Calculations on Te substituting for C (Te_C) in 3C-silicon carbide [F-43m] (charge +1, 1 unpaired electron, no free-carrier scattering, 1e20 defects/cm³) with HSE06 (partly with r2SCAN force constants) + T-matrix and Boltzmann transport (remark: the same calculation in r2SCAN missed its lab check on dopants that give free carriers; the defect's scattering is probably a little low; leaves out scattering by the defect's spin or reorientation; may not be converged in the phonon mesh) yield a lattice thermal conductivity at 300 K with defect scattering from force-constant changes only of 320 W m⁻¹ K⁻¹.